Simulation summary

HSE06 (relaxed in HSE06) run on fluorine substituting for oxygen in amorphous InGaZnO4 with a low density of 4.75 g/cm³, O site originally coordinated by two Ga at 1.83 and 1.85 Å and one Zn at 1.90 Å (remark: a learned potential made the glass; not checked against measurements; one site in one model) finished: transition level (−1/+1) below E_c = -0.34 eV